{"compound": "indium gallium zinc oxide (InGaZnO4)", "space_group": "P2/m", "system": "Os_Ga defect, Ga and Zn ordered in rows, charge +3, spin 1, about Cs symmetry, nucleus: Zn with 4 O at 1.91 to 2.10 Å, 3.32 Å from the atom with the most spin, mean of 2 alike", "method": "r²SCAN on HSE06 geometries", "remark": "the isotropic part lacks core polarization", "⁶⁷Zn isotropic hyperfine interaction A_iso [MHz]": 3.43, "axial hyperfine parameter b(⁶⁷Zn) (where A∥ = a + 2b) [MHz]": 0.32}